## La2YAg5 [I4/mmm]
DFT (r2SCAN) results
electric field gradient V<sub>zz</sub> at La: -10.3 ×10²¹ V/m²
asymmetry parameter of the electric field gradient at La: 0.00
La NQCC (absolute value): 51.2 MHz
position of the highest-frequency peak in the lanthanum NQR spectrum: 11.0 MHz
electric field gradient V<sub>zz</sub> at Y: -1.46 ×10²¹ V/m²
asymmetry parameter of the electric field gradient at Y: 0.00

## Ti<sub>4</sub>GeAsN<sub>2</sub> [P-6m2, hexagonal]
DFT (r2SCAN) results
electric field gradient V<sub>zz</sub> at Ge: -19.4 ×10²¹ V/m²
asymmetry parameter of the electric field gradient at Ge: 0.00
Ge NQCC (absolute value): 92.0 MHz
position of the highest-frequency peak in the germanium NQR spectrum: 15.3 MHz
electric field gradient V<sub>zz</sub> at As: -8.92 ×10²¹ V/m²
asymmetry parameter of the electric field gradient at As: 0.00